With HISS, we obtain for triclinic Zn2SeSF2 in P1, #1 (remark: doubtful: it includes the strain energy of another functional's geometry) an alloy formation enthalpy from the C2 parent compounds ZnSeF and ZnSF of 5.160 meV per atom.